DFT results

[HISS] interstitial Si near the interface of SiO2 on Si3N4, 6.6 Å into the amorphous Si3N4 from interface 2, bonded to 4 N at charge +4, bonded to 1 H + 2 N + 1 Si at charge -2, Fermi level at the VBM of amorphous Si3N4, against Si (remark: one site in one model; the defect moves or rebonds away from this site; not converged with the cell's size; not checked against measurements): E_form(q = +3) = -5.64 eV, E_form(q = +2) = -4.79 eV
[hybrid DFT (HSE06)] +2 charged peroxide defect (self-trapped holes) in amorphous InGaZnO4 with a low density of 4.75 g cm⁻³, on atoms within a few Å of an O site at the top of the valence band, originally bonded to Zn at 1.87 Å, In at 2.08 Å, In at 2.10 Å, Fermi level at the conduction band minimum, against the perfect film (remark: a learned potential made the glass; not checked against measurements, and a related check on crystals missed; one site in one model): E_form, charge state +2 = 3.72 eV
[HISS] Cl on O's site in amorphous Ga-Zn oxide (Ga:Zn = 1:5), at an O site originally bonded to Ga at 1.84 Å, Zn at 1.96 Å, Zn at 2.06 Å, Zn at 2.15 Å, Fermi level at the conduction band minimum, against ½Cl2 and ½O2 (remark: a learned potential made the glass; not checked against measurements; one site in one model): E_form, charge state +1 = 2.44 eV
[rev-vdW-DF2] SiH2 on Si-terminated Mo3Si(110) (remark: this method missed its lab check): formation energy referenced to gas-phase SiH4 and H2 = -1.00 eV
[hybrid DFT (HSE06)] nitrogen incorporated in place of oxygen in an amorphous Ga-Zn-O network (Ga-to-Zn ratio of 1 to 1), at an O site originally bonded to Ga at 1.79 Å, Zn at 1.90 Å, Zn at 1.95 Å, Fermi level at the conduction band minimum, against ½N2 and ½O2 (remark: a learned potential made the glass; not checked against measurements, and a related check on crystals missed; one site in one model; includes a lasting rearrangement of the glass): E_form, charge state +1 = 5.88 eV
[hybrid DFT (HSE06)] peroxide defect formed by hole self-trapping (charge state +2) in amorphous In-Ga-Zn-O (In:Ga:Zn = 1:2:1), on atoms within a few Å of an O site at the top of the valence band, originally bonded to Ga at 1.92 Å, Zn at 1.92 Å, Zn at 1.95 Å, In at 2.41 Å, Fermi level at the conduction band minimum, against the perfect film (remark: a learned potential made the glass; not checked against measurements, and a related check on crystals missed; one site in one model): E_form, charge state +2 = 2.71 eV
[rev-vdW-DF2] atomic H adsorbed on Ru(10-11) (remark: this method missed its lab check): energy of formation from H2(g) = -0.67 eV
[r2SCAN+rVV10//rev-vdW-DF2] Ta(CH3O)4/ε-TaN(10-11) (N-terminated surface) (remark: the same calculation in rev-vdW-DF2 missed its lab check): energy of formation from Ta(s), CH4(g), H2O(g) and H2(g) = -2.93 eV